Simulation summary

- Si$_{0.5}$Ge$_{0.5}$(100)(2×1) with two H per dimer (one on each atom), etch step (*Ge)(*Si)Si(OH)2 + H2O(g) + H2O(g) → (*Si)Si(OH)3 + *GeH + H2O(g) (H2O breaking the Si-Ge back bond, with a second H2O as the proton's relay; once the site has reacted with 1 H2O), at the Si that starts bonded to O at 1.64, O at 1.65, Si at 2.36 and Ge at 2.40 Å, whose 2.40 Å bond breaks, 1.22 nm² cell: r2SCAN+rVV10 (remark: one random arrangement of the alloy; so low a frequency is only rough) lower limit for the imaginary reaction-coordinate frequency of the activated complex 77 cm-1
- amorphous oxide with a metal composition of In:Ga:Zn = 2:3:1, O atom (bonded to 3 Ga and 1 Zn; to 2 Ga and 1 Zn without the defect; 2.94 Å from the defect) at an O vacancy with one H 2.5 Å away (charge -1; as H on metal; the missing O was bonded to 2 Ga and 1 Zn; the metals nearest to the vacant site are Ga at 1.4 Å, Zn at 1.6 Å, Ga at 2.9 Å, Ga at 3.4 Å and Zn at 3.4 Å): LAK on r2SCAN geometries (remark: such values missed their lab check; a learned potential made the glass; metals trap two of the electrons, and in HSE06 such forms are almost never as stable as charge +1) ¹⁷O C_Q 1.97 MHz
- a Ge vacancy near the interface of GeO2 on Ge(001), 3.5 Å into the Ge from interface 1, at a site bonded to 4 Ge: TASK (remark: one site in one model; one charge is only metastable; a nearby site is lower; a lower state of another sort isn't counted; not converged with the cell's size; the same calculation in HSE06 missed its lab check) thermodynamic charge-state transition energy (+1/0) from the top of the germanium valence band -0.45 eV, thermodynamic charge-state transition energy (0/-1) from the top of the germanium valence band -0.29 eV
- near-interface O vacancy in Al$_{2}$O$_{3}$/Al$_{0.25}$Ga$_{0.75}$N(0001), 0.8 Å into the amorphous Al2O3 from interface 1, the Ga face, (0001), of Al0.25Ga0.75N against Al2O3, at a site bonded to 2 Al + 1 Ga: DFT-HSE06 (remark: one site in one model; a lower structure may be missing; this method missed its lab check) U_eff = E(q+1) + E(q−1) − 2E(q) at q = +1 -0.24 eV
- ZnO (P6$_{3}$mc, no. 186), Na substituting for Zn at an undissociated basal screw dislocation, Burgers vector 1/3⟨11-20⟩, line along ⟨11-20⟩, core structure: shuffle set, in the middle of a six-membered ring, one defect per 12.9 Å of line: HSE06 on r2SCAN geometries (remark: not checked against measurements) ground-state charge of the core-segregated defect with E$_{F}$ at the middle of the band gap -1 e, lowest-formation-energy charge state in the bulk crystal, E$_{F}$ at midgap -1 e
- Si vacancy near the interface of nitrided SiO2 on Si(110), 2.7 Å into the Si from interface 1, at a site bonded to 4 Si: DFT-r2SCAN (remark: one site in one model; shallow levels aren't counted; a nearby site is lower; a lower state of another sort isn't counted; the defect moves or rebonds away from this site; includes a wider rearrangement of the stack; its rebonding leaves an atom further out short of a bond) stable charge state at the Si VBM 1 e, stable charge q with the Fermi energy at the bottom of the Si conduction band 0.00 e
- amorphous In-Ga oxide (In:Ga = 1:2), Ga atom (bonded to 5 O; 2.57 Å from the defect) at interstitial H (charge -1; as a hydroxyl; nearest metals Ga at 2.5 Å, Ga at 2.6 Å, In at 2.8 Å, In at 3.0 Å and In at 3.1 Å): HSE06 on r2SCAN geometries (remark: such values missed their lab check; a learned potential made the glass; metals trap two of the electrons, and in HSE06 such forms are almost never as stable as charge +1; includes a lasting rearrangement of the glass) gallium-71 quadrupolar coupling C_Q 27.3 MHz
- O-deficient, Tb-doped monoclinic HfO$_{2}$ (P21/c), 6.25% of cation sites holding Tb and 1.56% of O sites empty for charge neutrality, stress-free, one quasi-random Hf30Tb2O63 cell: DFT-HSE06 (remark: not checked against measurements) orientationally averaged ε$_{∞}$ 4.21
- Ta at the Σ13 (431) symmetric tilt grain boundary about [-111] in fcc Cu, one solute atom per 0.98 nm²: DFT-r2SCAN (remark: only its sign was checked against measurements) solute-induced change in the work of separation per solute atom in the Rice-Wang model, solute staying where cleavage leaves it (negative = embrittling) 1.14 eV, W$_{sep}$(segregated) − W$_{sep}$(clean), as-cleaved solute position 0.19 J/m^2
- otherwise H-terminated 3C-SiC(001)-(2×1) surface, reaction C2H5* → H* + C2H4(g) (β-hydride elimination; the group's β H atom goes to the Si atom that bore the alkyl) at the two atoms of one dimer (Si-C2H5 and Si-H), 1.52 nm² cell: transition-state theory on rev-vdW-DF2//r2SCAN+rVV10 (remark: not checked against measurements; a lower path may exist; other bonds change too) log10[k(1100 °C)/s⁻¹] 0.7, log10[k(1350 °C)/s⁻¹] 2.7, log10[k(1600 °C)/s⁻¹] 4.1
- amorphous oxide of Ga and Zn in the atomic ratio 5:1, O atom (bonded to 2 Ga and 1 Zn at 1.81 to 1.95 Å), defect-free, quenched sample 3: HSE06 on r2SCAN geometries (remark: such values missed their lab check; a learned potential made the glass) ¹⁷O C_Q 5.12 MHz
- polar orthorhombic (Pca21) Hf0.5Zr0.5O2 with Eu on 12.5% of the cation sites and compensating vacancies on 3.12% of the O sites, stress-free, one quasi-random Hf14Zr14Eu4O62 cell: DFT-r2SCAN (remark: not checked against measurements) polycrystalline bulk modulus in the Hill approximation 197 GPa, G$_{VRH}$ 87 GPa
- gas-phase dissociative electron attachment e⁻ + LaH(iPr)2 → La(iPr)2⁻ + H: ωB97M-V//ωB97X-D3(BJ) (remark: not checked against measurements) 0 K thermochemical threshold energy 2.59 eV
- the aqueous cleavage of the W-O bond of WO2(OH)-OWO2OH (a cluster model of WO3) by HF, 2 further explicit waters, etchant at 1 mol/L, an alternative to the lowest path found, a path on which the metal first binds the new group: PBE0-D3(BJ)/SMD//B3LYP-D4 (remark: this method missed its lab check; the vibrations don't confirm a saddle; the metal has fewer neighbors than in many solids, so may react far more easily than its film; the metal may hold too few waters; ωB97M-V's barriers on metals are below measured ones; forms with a further bridge, which can be much lower, were left out) Gibbs free energy of activation ΔG‡ at 25 °C for the greatest climb from the reactants or any previously reached minimum 50.9 kJ mol⁻¹
- CdSe (P6$_{3}$mc, no. 186), Br_Se at the (0001) I2 stacking fault, charge +1: r2SCAN (VASP) net atomic charge of Br from Bader analysis, site nearest the fault plane -0.6 e, minimum Br–Cd separation for the site nearest the fault plane 2.908 Å, off-site shift Δr(Br) at the site closest to the fault 0.01 Å, Bader charge of Br far from the fault -0.6 e, smallest bromine–cadmium separation well away from the fault 2.911 Å, off-center displacement of Br far from the fault 0.01 Å
- surface reaction Si$_{3}$H$_{8}$* → SiH$_{3}$SiHSiH$_{3}$* + H* on the silicon-terminated (111) face of C54-phase TiSi$_{2}$ at an initial CH$_{3}$CH(CH$_{3}$)O coverage of 4.4 per nm², 1.36 nm² cell: rev-vdW-DF2 (remark: this method missed its lab check on clean surfaces' barriers; the layer has a lower arrangement that the search missed; the surface itself rearranges; counts from the reactant's rearranged layer; the top may be too high, as its layer is in a higher form than the reactant's; the search may have missed a lower arrangement of the layer) apparent activation energy relative to the gas-phase reactant 1.68 eV
- HfZrO4 (Pc), Ti on Hf's site next to interstitial H, polar orthorhombic phase, Hf and Zr in alternate (001) planes, charge -3, spin 1, about C1 symmetry, nucleus: Hf with 7 O at 2.06 to 2.23 Å, 3.47 Å from the atom with the most spin: DFT-HSE06 (remark: hardly checked against measurements for such a metal; the isotropic part lacks core polarization) isotropic component of the ¹⁷⁷Hf hyperfine tensor 4.85 MHz, dipolar ¹⁷⁷Hf hyperfine coupling constant T (A∥ = a$_{iso}$ + 2T) -0.14 MHz
- polar o-HfO$_{2}$ co-doped on the cation sublattice with Ba (3.12%) and W (3.12%), stress-free, one quasi-random Hf30BaWO64 cell, single domain, axis 1 the long one and 3 along the polarization as counted from fluorite: DFT-PBEsol (remark: not checked against measurements) piezoelectric stress constant e33 -1.56 C/m2, piezoelectric stress constant e31 -2.25 C/m2, piezoelectric stress constant e32 -1.48 C/m2, piezoelectric stress constant e15 -0.27 C/m2, piezoelectric stress constant e24 0.73 C/m2
- the reaction H2O2* → OOH* + H* on Ir(111) precovered with 1.9 hfac per nm², 1.61 nm² cell, hfac: hexafluoroacetylacetonate: harmonic transition-state theory on r2SCAN+rVV10//rev-vdW-DF2 (remark: the same calculation in rev-vdW-DF2 missed its lab check on clean surfaces' barriers; an adsorbed state may be short-lived; the barrier may be far too high, as the path may not begin at the reactant's lowest pose; only an estimate, as no saddle converged; may be too fast, as any rise to the separated fragments isn't counted; a reactant or product has no intact minimum; further bonds break past the saddle) log10 k$_{f}$(200 °C) in s⁻¹ 6.5, log10 k$_{f}$(300 °C) in s⁻¹ 7.6, log10 k$_{f}$(400 °C) in s⁻¹ 8.4
- wurtzite AlN (P6$_{3}$mc, no. 186), nearest-neighbor Zn$_{\mathrm{Al}}$–Li$_{\mathrm{Al}}$ pair, charge 0, spin 3/2, about Cs symmetry, nucleus: N with 3 Al at 1.86 to 1.87 Å and 1 Li at 2.02 Å, 3.29 Å from the atom with the most spin: r2SCAN on HSE06 geometries ¹⁴N NQCC 0.90 MHz, Voronoi spin population of the atom 0.215 electrons
- amorphous oxide of In and Ga in the atomic ratio 2:1, O atom (bonded to 1 In and 2 Ga; 2.68 Å from the defect) at an O vacancy (charge 0; the missing O was bonded to 1 In and 2 Ga; nearest metals Ga at 1.5 Å, In at 2.1 Å, Ga at 2.1 Å, In at 3.0 Å and In at 3.5 Å): LAK on r2SCAN geometries (remark: such values missed their lab check; a learned potential made the glass) ¹⁷O C_Q 5.56 MHz
- gas-phase dissociative electron attachment e⁻ + CrO2(OEt)2 → CrO(OEt)2⁻ + O: PBE0-D3(BJ)//ωB97X-D3(BJ) (remark: not checked against measurements; the double hybrid and the other functionals disagree) 0 K thermochemical threshold energy 2.55 eV
- TiB$_{2}$ (P6/mmm, no. 191), vacancy-mediated migration of Bi, on Ti's site, paired with a vacancy of Ti: DFT-r2SCAN Bader charge of Bi in the lowest-energy configuration 1.00 e, local magnetic moment on Bi in the most stable configuration 0 μB, defect relaxation volume in the ground state 11.0 Å3, shortest Bi-B distance in the lowest-energy state 2.40 Å, shortest Bi-Ti distance in the lowest-energy state 2.92 Å
- Q³ α-cristobalite SiO$_{2}$(101) surface (4.9 SiOH nm⁻²), band of the torsion of OH bonded to Si (one mode per cell) at the reacting site before the step Si-O-H* + HfCl4 → Si-O-HfCl3* + HCl (earlier: SiCl4 binds at O-H and loses Cl as HCl, then H2O replaces the grafted group's Cl with OH, releasing HCl (three times)), 1.6 nm² cell: rev-vdW-DF2 (remark: not checked against measurements; less sure, as it couples to atoms that were held) I$_{IR}$ per cell (E ⊥ surface) 0.6 km/mol
- Zn at the Σ = 9 (221)[1-10] symmetric tilt grain boundary in fcc Rh, substituting for Rh, 4.62 solute atoms per nm²: LAK + Landauer transport (remark: the same calculation in r2SCAN missed its lab check on pure metals' clean boundaries; may not be converged) segregation-induced change in GB specific resistance 0.18 fΩ m², resistance–area product (RA) 0.577 fΩ m², mean reflection coefficient for electrons 56.8 %, Landauer conductance per unit area 0.9838 ×10¹⁵ S/m²
- amorphous In-Zn oxide (In:Zn = 5:1), In atom (bonded to 6 O; 3.71 Å from the defect) at an O vacancy (charge +2; the missing O was bonded to 3 In; nearest metals In at 1.9 Å, In at 2.1 Å, In at 3.0 Å, In at 3.6 Å and In at 3.7 Å): LAK on r2SCAN geometries (remark: such values missed their lab check, which had only other elements; a learned potential made the glass; includes a lasting rearrangement of the glass) ¹¹⁵In nuclear quadrupole coupling constant (C_Q) 256 MHz
- h-BN (P6$_{3}$/mmc, no. 194), nearest-neighbor V$_{\mathrm{N}}$–C$_{\mathrm{B}}$ pair, at the measured lattice, charge -2: DFT-r2SCAN Q_N (Bader, single atom at r = 1.4 Å from the defect centre) -2.18 e, Q_N (Bader, single atom at r = 1.9 Å from the defect centre) -1.78 e, Bader charge on a single B atom at 2.0 Å from the defect centre, the lower of 2 distinct values there 2.04 e, Bader charge of one B atom 2.0 Å from the defect center (higher value of the 2 types at that distance) 2.22 e, Q_B (Bader, single atom at r = 2.2 Å from the defect centre) 2.22 e, Q_N (Bader, single atom at r = 2.4 Å from the defect centre) -2.23 e
- pristine β-Si$_{3}$N$_{4}$(10-10), surface Si atom (bonded to 3 N, and to Cl of the adsorbate; 0.4 Å above the adsorbate-free surface's top heavy atom; one of 2 alike) beside intact adsorbed HfCl4, coverage 0.76 per nm²: r2SCAN on r2SCAN+rVV10 geometries (remark: partly dissociated, with a bond stretched by over 18%; at best metastable, as a reacted form is lower) ground-state partial charge on Si from Bader analysis 3.04 e, Bader atomic charge q(Si) in the core-hole final state, hole charge counted 2.86 e
- P-for-Si substitution near the SiO$_{2}$/Si$_{3}$N$_{4}$ interface, 0.9 Å into the amorphous SiO2 from interface 2, at a site bonded to 1 N + 3 O: DFT-HSE06 (remark: one site in one model; a metastable level; this method missed its lab check; includes rebonding) vertical trap level E$_{T}$ − E$_{V}$(a-Si$_{3}$N$_{4}$) for charge 0 → -1 4.23 eV, relaxation energy after the vertical transition from charge 0 to -1 1.97 eV, ΔQ between the relaxed geometries of charge states 0 and -1 6.0 amu^½ Å
- InGaZnO4, recoiling O atom, layered, Ga/Zn-ordered structure, axes b < a < c, bonded to 1 Ga and 3 In, 182-atom cell at 0 K, kicked about 3° off [001], 56° from pointing at a bonded neighbour, on a line that passes 1.7 Å from the O atom 4.5 Å ahead, one trajectory after a recoil of 15.7 eV: r2SCAN molecular dynamics (remark: may be off, as a trajectory didn't conserve energy well) ΔE$_{pot}$ at 311.51 fs (relative to the pristine crystal) 8.81 eV, ΔE$_{pot}$ at 469 fs (relative to the pristine crystal) 7.83 eV
- LiNbO$_{3}$ (R3c, no. 161), brittle cleavage parallel to the (10-11) crystallographic plane, LiNbO3-type structure, a corrugated cut whose sides interlock by 0.60 Å, with O outermost on both sides: r2SCAN+rVV10 on r2SCAN geometries (remark: not checked against measurements; this cut was chosen for its relaxed work, and a flat one may break fewer bonds) peak cohesive stress in unrelaxed cleavage, approximated by the stress at r2SCAN's peak-stress opening 28.5 GPa
- amorphous oxide of Ga and Zn in the atomic ratio 2:1, Zn atom (neighbours O at 1.88, 1.90 and 1.92 Å; nearest metal Ga at 2.69 Å; 3.62 Å from the defect) at an O vacancy holding one H (charge 0; as H on metal; the missing O was bonded to 3 Ga; nearest metals Ga at 2.2 Å, Ga at 2.3 Å, Ga at 2.4 Å, Ga at 2.7 Å and Zn at 3.0 Å): HSE06 on r2SCAN geometries (remark: a learned potential made the glass; this form is never the stable one in HSE06) s contribution to the local spin moment in the PAW sphere 0.010 electrons, n$_{p}$↑ − n$_{p}$↓ within the atomic PAW sphere 0.025 electrons, n$_{d}$↑ − n$_{d}$↓ in the atom's PAW sphere 0.016 electrons